DFT results

ωB97X-D3(BJ) gives gaseous H2Se (name: hydrogen selenide) a Se–H distance (center to ligand) of 1.463 angstrom and a hydrogen–selenium–hydrogen angle of 92 deg. ωB97X-D3(BJ) gives gaseous SeH(OEt) (name: ethoxohydridoselenium) a Se–H distance (center to ligand) of 1.474 angstrom, a distance between Se and O of 1.788 angstrom and a θ(H–Se–O) of 97 deg.